First-principles data

Within PBE0, ScBi2O4F (C2/m, monoclinic) is found to have a calculated energy band gap of 4.3 eV.
the barium calcium iridium germanide BaCaIr2Ge6 (Amm2, orthorhombic) was studied in DFT-HSE06, where its calculated energy band gap equals 0.0 eV.